When LaAc3Fe4O12 (P4_2/nmc) is calculated with r2SCAN+U, the E_compound − E_competing phases is 4 meV atom⁻¹.